Calculated properties

crystal	system	theory	remark	average bond length at the Y sites [Å]	shortest Y–X bond (X = any bonded atom) [Å]	effective co-ordination number of yttrium	maximum displacement of yttrium atoms from their ideal sites [Å]	average bond length at the Ti sites [Å]	shortest Ti–X bond (X = any bonded atom) [Å]
rutile TiO2 with 2 Y for Ti and 1 O vacancy in 12 formula units	lowest arrangement found, stress-free, space group P1	r2SCAN+rVV10	not checked against measurements; the rutile cell can't hold a distortion that may lower it	2.232	2.187	6	0.29	1.916	1.739